First-principles data

| Compound | Space group | System | Method | Principal ¹⁴N hyperfine value (smallest in size) [MHz] | Principal ¹⁴N hyperfine value (middle in size) [MHz] | Principal ¹⁴N hyperfine value (largest in size) [MHz] | Core-polarization part of the isotropic ¹⁴N hyperfine coupling [MHz] |
|---|---|---|---|---|---|---|---|
| wurtzite AlN | P63mc | Y on Al's site next to Zn on Al's site, charge +1, spin 1, about C1 symmetry, nucleus: N with 3 Al at 1.86 to 1.90 Å and 1 Zn at 1.93 Å, 2.95 Å from the atom with the most spin | HSE06 | 0.76 | -1.34 | 12.4 | -5.17 |
| BN (boron nitride) | F4̄3m | B vacancy neighboring C on the B site (VB–CB), charge +1, spin 3/2, about Cs symmetry, nucleus: N with 3 B at 1.53 Å, with the most spin | HSE06 | 3.59 | 3.59 | 40.0 | -12.2 |